Calculated properties

Within DFT-HSE06, hexagonal MoNi<sub>2</sub> in P6/mmm, No. 191 is found to have a calculated band gap E<sub>g</sub> of 0.00 eV.